crystal, space group, case, method, energy relative to the unstrained structure [meV/atom], average of the two in-plane principal stresses (tension taken as positive) [GPa]
TaNb₅Mo₆Al₄, C2, biaxially strained by -1.2% in the (001) plane, DFT (r2SCAN), 6.773, -5.377